DFT results

According to r2SCAN+rVV10, Rb6Cl5F in C2/m has a dNN(Rb–F) of 2.96 angstrom and a dNN(Rb–Cl) of 3.19 angstrom. According to r²SCAN, Rh7B3 in P63mc has a ħω_p (intraband, unscreened) of 2.50 eV, a −ε1/ε2 at 633 nm of 0.51, a solar absorptance of an opaque sample of 31 %, a visible light transmission (VLT) through a 10 nm film of 21 % and an average interband dielectric loss factor ε″ over the 800–2500 nm band of 70. At the r2SCAN+rVV10 level, Ca2HgAs2 in Cmc2_1 shows a Pugh's ratio B/G of 1.71, a longitudinal sound velocity of 3.85 km/s, a transverse sound velocity of 2.21 km/s, a mean sound velocity vm of 2.46 km/s, a Debye temperature θD of 250 K and a minimum phonon thermal conductivity of 0.54 W/(m·K). At the r²SCAN level, In12Sn3Bi in P4/mmm shows a density of states at the Fermi level of 0.45 per eV per atom.